Task: estimate the r2SCAN meta-GGA result for Ca on C's site in C in Fd-3m (neutral) (remark: rough, as its electronic state depends on the k-points; sensitive to a small gap between the defect's levels).
Answer: radial force constant kr between Ca and each of its 2 nearest C neighbours 25.4 eV/Å² and spring constant for stretching between calcium and the 3rd to 4th closest carbon atoms 18.3 eV/Å²